HSE06 run on Ti3Mo2Zn intermetallic, (101)-cut slab, roughly 9 Å in thickness, a {310} face of the cubic parent, outermost titanium substituted with niobium finished: calculated band gap = 0.00 eV
PBEsol run on ScAgTe2O8 (Cmmm) finished: volume = 12.6 Å³/atom
r2SCAN run on monoclinic Ca3PdZn8 intermetallic (C2/m, No. 12), (100) face, film thickness 13.1 Å finished: surface energy = 0.87 J/m2
LDA run on NaC2O2 (P21/c), neutral C vacancy (site 1 of 2), 40-atom cell, from the pure elements (remark: doubtful: it includes the strain energy of another functional's geometry) finished: formation energy = 0.84 eV
PBEsol run on rhombohedral manganese germanide (Mn12Ge5) (R32, No. 155), neutral V_Mn (9-fold site), calculated in a cell of 34 atoms (remark: doubtful) finished: density of states within about 0.4 eV of the Fermi level = 0.971 states/eV per atom, spin polarisation near the Fermi level = 9.23 %, net spin moment of the cell = 31.04 μB, largest spin moment on one atom = 2.026 μB
HSE06 run on monoclinic V10Mo intermetallic (C2/m, No. 12), (001) face, film thickness 5.6 Å finished: density of states within about 0.2 eV of the Fermi level = 0.607 states/eV per atom
r2SCAN run on orthorhombic Al2NP (Pmn2_1, No. 31) finished: calculated widest gap near the Fermi level = 0.666 eV, calculated gap between filled and empty levels = 0.666 eV
r2SCAN run on tetragonal RhPt2Zn intermetallic (I4/mmm, No. 139) finished: lattice constant a = 3.879 Å, lattice constant c = 7.702 Å
HSE06 run on triclinic Pt5Cu3 intermetallic (P1, No. 1), neutral V_Pt (site 1 of 5), calculated in a cell of 24 atoms finished: density of states within about 0.4 eV of the Fermi level = 0.548 states/eV per atom
BEEF-vdW run on L10 CuAu (P4/mmm, No. 123), Sb_Cu, 1-in-16 replacement (remark: doubtful: it includes the strain energy of another functional's geometry) finished: substitution energy = 0.59 eV
EV93 run on orthorhombic nickel titanium oxide (NiTi2O5) (Cmcm, No. 63), (001) face, film thickness 14.8 Å finished: largest spin moment on one atom = 1.591 μB
LDA run on orthorhombic TiCoAl intermetallic (Cmcm, No. 63), (010) face, film thickness 10.4 Å (remark: doubtful: it includes the strain energy of another functional's geometry) finished: surface energy = 1.90 J/m2
PBEsol run on SnSb3 (Pmm2), Bi substituting for Sb (next to 2 Sb and 4 Sn), 1 in 24 (remark: doubtful) finished: substitution energy = 0.12 eV
HSE03 run on hexagonal tantalum molybdenum carbide (TaMo2C) (P6_3/mmc, No. 194), (11-20) face, film thickness 4.5 Å finished: density of states within about 0.2 eV of the Fermi level = 0.852 states/eV per atom
r2SCAN run on tetragonal nickel indium telluride (NiIn2Te4) (I-4, No. 82), Fe_Ni, 1-in-5 replacement (remark: doubtful) finished: density of states within about 0.4 eV of the Fermi level = 0.262 states/eV per atom, spin polarisation near the Fermi level = -45.70 %
rev-vdW-DF2 run on tetragonal TiMo8 intermetallic (I4/mmm, No. 139), (110) face, film thickness 13.3 Å (remark: doubtful: it includes the strain energy of another functional's geometry) finished: surface energy = 3.16 J/m2
r2SCAN run on hexagonal YAg6Al4 intermetallic (P-6m2, No. 187), Pb_Ag (4-fold site), 1-in-18 replacement finished: density of states within about 0.4 eV of the Fermi level = 0.267 states/eV per atom
r2SCAN run on trigonal magnesium cadmium telluride (MgCd2Te3) (P3m1, No. 156), Sb_Te (site 5 of 6), 1-in-18 replacement finished: substitution energy = 2.38 eV
PBEsol run on TiCr2 (Fd-3m), Nb substituting for Ti, 1 in 8 finished: density of states within about 0.4 eV of the Fermi level = 0.653 states/eV per atom
r2SCAN run on trigonal lithium strontium ruthenium oxide (LiSr3Ru2O9) (P-3, No. 147), Ba_Sr (site 1 of 2), 1-in-9 replacement finished: lattice constant a = 5.541 Å, lattice constant c = 6.782 Å, change in volume per atom = 0.967 %
DD-r2SCANH run on rhombohedral Ca3SiN3 (R-3, No. 148) finished: calculated band gap = 1.27 eV
r2SCAN run on rhombohedral Ti2Ni3Cu3 intermetallic (R32, No. 155), (10-10) face, film thickness 7.8 Å finished: work function = 4.37 eV
PBEsol run on tetragonal cobalt niobium germanide (CoNbGe2) (P4/nmm, No. 129) finished: lowest optical phonon at the zone centre (negative if imaginary) = 108.9 cm⁻¹
optB88-vdW run on tetragonal Hf3RuCu2 intermetallic (P4/mmm, No. 123), (101) face, film thickness 9.1 Å finished: work function = 3.71 eV
r2SCAN run on tetragonal iridium indium oxide (IrInO4) (I4_1md, No. 109) finished: density of states within about 0.4 eV of the Fermi level = 0.537 states/eV per atom
N12 run on RbGaSbH (P3m1), (11-20) surface, 4.4 Å film finished: electron affinity = 2.16 eV
HSE03 run on YNiGe2 (Cmcm), (100) surface, 8.1 Å film finished: calculated band gap = 0.00 eV
PBEsol run on orthorhombic ordered Mg0.5Zn0.5Te (Pna2_1, No. 33), (010) face, film thickness 17.7 Å finished: ionization energy = 5.52 eV
AM05 run on tetragonal TiNbAl6 intermetallic (P4/mmm, No. 123) finished: density of states within about 0.4 eV of the Fermi level = 0.583 states/eV per atom
HSE06 run on orthorhombic RhPd5 intermetallic (Cmmm, No. 65), (010) face, film thickness 17.4 Å (remark: doubtful: it includes the strain energy of another functional's geometry) finished: surface energy = 1.43 J/m2
rVV10 run on TiPt3S3Se5 (Cm), Bi substituting for Se (site 5 of 5), 1 in 10 (remark: doubtful: it relaxed to a cell whose proportions differ from the given one's by over 8%) finished: substitution energy = 0.60 eV
WC run on monoclinic copper nickel tin oxide (Cu2NiSnO4) (P2/m, No. 10), Mg_Cu (site 1 of 2), 1-in-8 replacement (remark: doubtful: the moment doesn't fit the electron count, so bands are partly filled on this k-mesh) finished: net spin moment of the cell = 7.743 μB, largest spin moment on one atom = 1.513 μB